[r2SCAN+rVV10] orthorhombic CoSe2 (space group Pnnm): crystal density = 6.99 g/cm^3, atomisation energy per atom = 3.83 eV/atom, DOS at the Fermi level = 0.291 per eV per atom; vs observed: density 7.23 g/cm³ (marcasite, from X-ray cell)
[r²SCAN] Ti2W13Mn (space group R-3m, No. 166): crystal density = 16.89 g/cm^3, energy relative to the most stable decomposition products = 54 meV atom⁻¹, atomisation energy per atom = 7.27 eV/atom, DOS at the Fermi level = 0.46 per eV per atom
[r2SCAN+U] CsCe2Cl6 (space group C2): crystal density = 3.19 g/cm^3
[r²SCAN] NbZnAlSi (space group P4/nmm, No. 129): crystal density = 5.90 g/cm^3, atomisation energy per atom = 4.36 eV/atom, DOS at the Fermi level = 0.273 per eV per atom
[r2SCAN+rVV10] Cs3SmSb2 (space group Ibam, No. 72): crystal density = 4.35 g/cm^3, energy relative to the most stable decomposition products = 36 meV atom⁻¹
[r2SCAN+rVV10] CuZrSbO5 (space group P1, No. 1): crystal density = 6.08 g/cm^3, energy relative to the most stable decomposition products = 206 meV atom⁻¹, atomisation energy per atom = 5.41 eV/atom, DOS at the Fermi level = 0.23 per eV per atom
[r²SCAN] InMoN2 (space group P-3m1, No. 164): crystal density = 7.59 g/cm^3, energy relative to the most stable decomposition products = 53 meV atom⁻¹, atomisation energy per atom = 4.72 eV/atom, DOS at the Fermi level = 0.18 per eV per atom
[r²SCAN] Rh3Sn (space group I4/mmm): crystal density = 11.77 g/cm^3, energy relative to the most stable decomposition products = -9 meV atom⁻¹, atomisation energy per atom = 5.18 eV/atom, DOS at the Fermi level = 0.64 per eV per atom
[r²SCAN] CaHgO2 (space group R-3m, No. 166), NM calculation: crystal density = 6.56 g/cm^3, atomisation energy per atom = 3.98 eV/atom
[r²SCAN] ZrTi2C (space group C2/m): crystal density = 5.12 g/cm^3, energy relative to the most stable decomposition products = 116 meV atom⁻¹, atomisation energy per atom = 6.12 eV/atom, DOS at the Fermi level = 0.67 per eV per atom
[r2SCAN+rVV10] ordered Ge0.5Si0.5Se2 (space group Aea2, No. 41): crystal density = 4.29 g/cm^3, energy relative to the most stable decomposition products = 4 meV atom⁻¹, atomisation energy per atom = 3.68 eV/atom
[r²SCAN] Nb3Mn2C (space group P4_132, No. 213): crystal density = 7.45 g/cm^3, atomisation energy per atom = 5.76 eV/atom, DOS at the Fermi level = 0.66 per eV per atom
[r²SCAN] reidite (ZrSiO4): crystal density = 5.15 g/cm^3, atomisation energy per atom = 6.97 eV/atom; vs observed: density 5.19 g/cm³ (scheelite type)
[r²SCAN] Ba6Si (space group R-3, No. 148): crystal density = 3.23 g/cm^3, atomisation energy per atom = 2.51 eV/atom, DOS at the Fermi level = 1.42 per eV per atom
[r2SCAN+rVV10] ScSiBi4 (space group C2/m, No. 12): crystal density = 8.77 g/cm^3, energy relative to the most stable decomposition products = 119 meV atom⁻¹, atomisation energy per atom = 3.38 eV/atom, DOS at the Fermi level = 0.43 per eV per atom
[r²SCAN] MnIr3O8 (space group Immm): crystal density = 10.21 g/cm^3, atomisation energy per atom = 5.14 eV/atom, DOS at the Fermi level = 0.353 per eV per atom